Computed values

InLa2Zn3Al4 (P-4m2) | AM05 | formation energy: -0.40 eV per atom
Sc3IrRuTl (I4/mmm) | DFT (LDA) | formation energy: -0.73 eV per atom
NbRu2In (Fm-3m) | PET-OMat-S (machine-learned potential) | formation energy: -0.23 eV per atom
In2SbAlP3As (Pm) | DFT-HSE06 | formation energy: -0.18 eV per atom
CdHg2ZnTe4 (Pm) | AM05 (remark: doubtful: it includes the strain energy of another functional's geometry) | formation energy: -0.28 eV per atom
Ba5Se4Te (Immm) | DFT (LDA) (remark: doubtful: it includes the strain energy of another functional's geometry) | formation energy: -2.02 eV per atom
HfPd2Cu (I4/mmm) | rev-vdW-DF2 | formation energy: -0.66 eV per atom
Pd5Pb (C2/m) | PET-MAD-S 1.6 (machine-learned potential) | formation energy: -0.21 eV per atom
Sc2GeSb (R-3m) | DFT-PBEsol | formation energy: -0.79 eV per atom
Si4GePd3 (R3) | LAK (remark: doubtful: it includes the strain energy of another functional's geometry) | formation energy: 0.15 eV per atom
Ca3MgC6 (Pm) | PBEsol+D3(BJ) (remark: doubtful: it includes the strain energy of another functional's geometry) | formation energy: -0.03 eV per atom
ZnBr2 (P-3m1) | DFT (LDA) | formation energy: -1.10 eV per atom [measured: ZnBr2 (I41/acd): formation enthalpy = -328.65 kJ/mol (298.15 K)]